Computed values

O4Pb2Sn in P1 by optB88-vdW (remark: doubtful: it includes the strain energy of another functional's geometry) => Sn3O4–Pb3O4 mixing energy (P21/c endmembers as reference) -49.74 meV/atom
Al2As3Ga in P3m1, -1% (10-10) biaxial strain by DFT (PBEsol) (remark: without LO-TO splitting) => highest phonon wavenumber at q = 0 (without LO–TO splitting) 376 cm⁻¹
In3AlSe6 in Cm by DFT-LDA => formation energy -0.59 eV atom⁻¹
AsGePZn in R3m by PET-OMAD-S (machine-learned potential) => Voigt–Reuss–Hill shear modulus 35.08 GPa, isotropic Young's modulus in the Voigt–Reuss–Hill (VRH) scheme 89.46 GPa, elastic modulus C11 128.1 GPa, elastic modulus C12 53.27 GPa, elastic modulus C13 27.85 GPa, elastic modulus C33 124.9 GPa
MoSe4Zr in Pmmn by BEEF-vdW => calculated band gap 0.00 eV
orthorhombic platinum monogermanide, -3% (001) biaxial strain by r2SCAN+D3(BJ)-ATM => DOS near EF (about ±0.2 eV) 0.276 states/eV per atom, ΔE vs. the undeformed cell 23.70 meV/atom, mean in-plane stress (negative in compression) -7.647 GPa
CsI6LaNa2 in R3 by hybrid DFT (HSE06) => calculated Eg (direct) 4.499 eV
H2MgO2 in Cm by HSE06+BSE => lowest direct exciton binding energy 0.888 eV, E_opt (first bright exciton) 5.636 eV, BSE refractive index at 589 nm 1.608 [experimental value: H2MgO2 (brucite, P-3m1): refractive index 1.5617 (at 589 nm, single value)]
ordered ZnS0.25Se0.75 in I-42m, uniaxial [001] strain of +1% by DFT (PBEsol) (remark: without LO-TO splitting) => highest phonon wavenumber at q = 0 (without LO–TO splitting) 297 cm⁻¹
AsNaO5Zr in C2/c by AM05 (remark: doubtful) => hole eff. mass (directional harmonic avg.) 0.811 m_e
SiGe in P3m1, +3% biaxial strain in the (0001) plane by PET-MAD-S 1.6 (machine-learned potential) => ΔE vs. the undeformed cell 20.55 meV/atom, mean in-plane stress (negative in compression) 4.900 GPa
GaAlB2P4 in Amm2 by hybrid DFT (HSE06) => calculated Eg (direct) 1.507 eV
BGa2InP4 in R3m by hybrid DFT (HSE06) => formation energy -0.19 eV atom⁻¹
CrMoTi in Imma by DFT (r2SCAN) (remark: without LO-TO splitting) => highest phonon wavenumber at q = 0 (without LO–TO splitting) 386 cm⁻¹
InNi2 in Fd-3m by hybrid DFT (HSE06) (remark: without LO-TO splitting) => highest phonon wavenumber at q = 0 (without LO–TO splitting) 326 cm⁻¹
Ca4PbTe5 in I4/mmm, +5.4% shear strain between [100] and [001] by PET-OMAD-S (machine-learned potential) (remark: without LO-TO splitting) => highest phonon wavenumber at q = 0 (without LO–TO splitting) 186 cm⁻¹
Sr2ZrPdO6 in Fm-3m by mBEEF => formation energy -2.67 eV atom⁻¹
Cd2O3Zn in Cc by DFT (PBEsol) (remark: without LO-TO splitting) => highest phonon wavenumber at q = 0 (without LO–TO splitting) 504 cm⁻¹
Al3GaSb2SnTe in Cm by PET-OMAD-S (machine-learned potential) => polycrystalline shear wave velocity 2.372 km s⁻¹, Debye temperature ΘD from the average sound velocity 254.5 K
Mo2Ti in Cmmm by DFT (r2SCAN) => electrical resistivity at 300 K 18.8 micro-ohm cm
AlGa2P2Sb in I-4m2 by DFT (r2SCAN) => lattice constant a 4.025 Å, unit cell dimension c 16.98 Å, ρ 4.226 g/cm³, average nearest-neighbor distance 2.431 Å, shortest Sb nearest-neighbour distance 2.587 Å, distance from antimony to the furthest atom in its first coordination sphere 2.587 Å
Cu3Mn in R-3m by PET-OMat-S (machine-learned potential) (remark: not the ground state) => lowest zone-center optical phonon frequency (negative if imaginary) -36.78 cm⁻¹
Ni2SiSr in R-3m by SCAN+rVV10 => DOS near EF (about ±0.2 eV) 0.571 states/eV per atom, average band velocity magnitude at EF 5.153 10⁵ m/s
D022 VNi3 in I4/mmm by BLYP => DOS near EF (about ±0.2 eV) 0.763 states/eV per atom, average band velocity magnitude at EF 2.531 10⁵ m/s
RbSbTe2 in R-3m by PET-OMat-S (machine-learned potential) => elastic modulus C44 15.61 GPa, Poisson's ratio (Hill) 0.267, longitudinal sound speed in the polycrystalline material 2.922 km s⁻¹, polycrystalline shear wave velocity 1.647 km s⁻¹, Debye temperature ΘD from the average sound velocity 161.6 K
Al3GaIn2Sb6 in C222 by DFT (PBEsol) => volume 30.7 Å3/atom
CoPtW2 in Pmm2 by PET-OMat-S (machine-learned potential) => lowest zone-center optical phonon frequency (negative if imaginary) 81.26 cm⁻¹
Pd3RuSi8 in Pm-3m by SevenNet-0 (machine-learned potential) => lowest zone-center optical phonon frequency (negative if imaginary) -30.08 cm⁻¹
K2Na2GeO4 in C2/m by DFT (r2SCAN) => ⟨d⟩ from the Ge site to its 6 NNs 2.030 Å
BeS2SeTeZn3 in Pmm2 by hybrid DFT (HSE06) => formation energy -0.82 eV atom⁻¹
ordered Ba0.5Sr0.25Ca0.25 in F-43m by HISS+SOC => volume 58.3 Å3/atom
ordered Zr0.5Ti0.5S3 in Pm, +1.8% shear deformation between [010] and [001] by r2SCAN+D3(BJ) => calculated band gap 0.88 eV